DFT results

r2SCAN+rVV10 predicts that isolated In atom on free-standing monolayer 1H-MoS$_2$ with one Re-for-Mo substitution (at the transition state for passing through) has a shortest In-Mo distance of 3.12 Å and a sheet deformation energy of 7.44 eV.